Simulation summary

Crystal, Symmetry, Theory, Absorption of a small sphere in water (400 to 700 nm) [μm²/μm³], Absorption of a small sphere in water (700 to 1350 nm) [μm²/μm³]
tetragonal Al₂Au₂Sc, No. 139, r²SCAN, 18, 6.1